First-principles data

Mo(110), with half a layer of O in threefold hollows (2×1), surface Mo atom (bonded to 2 O and 10 Mo, and to Zn of the adsorbate; 1.1 Å below the adsorbate-free surface's top heavy atom) beside intact adsorbed ZnEt2, coverage 0.89 per nm² / RPBE ΔSCF on r²SCAN+rVV10 geometries (remark: its lab check passed, but had no case like this; at best metastable, as a reacted form is lower) / Mo 3d5/2 binding energy (referenced to the Fermi level, calibrated to one measured line) 228.19 eV / ΔBE(Mo 3d5/2) vs. the substrate peak 0.30 eV